DFT results

BiScSb2S6 (space group R3m, No. 160) by r²SCAN+D3(BJ) => formation energy -0.8 eV/atom
FeZn (space group Pm-3m) by HSE06 => formation energy 0.1 eV/atom
CdHgZnS3 (space group Pmm2, No. 25) by r2SCAN => formation energy -0.7 eV/atom
Na2LiPSe4 (space group I-4, No. 82) by r2SCAN => formation energy -0.9 eV/atom
Sr2Cu (space group I4/mmm) by rMS-RPBEl => formation energy 0.1 eV/atom
Sc4C3 (space group I-43d) by HSE06 => formation energy -0.7 eV/atom
In4N3As (space group Pmm2, No. 25) by r²SCAN+SOC (remark: doubtful: it includes the strain energy of another functional's geometry) => formation energy 0.0 eV/atom
Rb2ZnBr4 (space group I4/mmm, No. 139) by AM05 => formation energy -1.5 eV/atom